Simulation summary

We ran r2SCAN+rVV10 on Cu2ITe (P4mm, no. 99) and found that its magnetic moment is 0.00 μB/atom.
We ran r2SCAN on CuRa2Zn (R3m, no. 160) and found that its magnetic moment is 0.00 μB/atom.
When In3I2Cl (Cmcm) is calculated with r2SCAN+rVV10, the electron effective mass is 0.33 m_e.
We ran r2SCAN+rVV10 on cubic CsHgCl3 (Pm-3m) and found that its formation energy is -1.50 eV/atom.